Simulation summary

r²SCAN gives CoICl (space group I2_12_12_1, #24) a volume of 32.8 Å³ per atom.

r²SCAN+U+rVV10 gives K2Mn5Cl12 (space group C2/m, #12) (remark: the magnetic order is undecided) a largest atomic moment of 4.51 μB, a magnetisation of 0.00 T and a lead of parallel spins over the best other order of -1 meV per magnetic atom.

r²SCAN gives V4W3Ir5 (space group P4/mmm, #123) an energy of formation of -0.31 eV per atom.

r²SCAN gives Li2Mn3S4 (space group I-42m, #121) (remark: the magnetic order is undecided) a net moment of 0.00 μB per atom.